We ran r²SCAN on Ta6Nb2Au (C2/m) and found that its bandwidth of hyperbolic dispersion is 0.00 eV and its mean interband ε″ (800–2500 nm) is 71.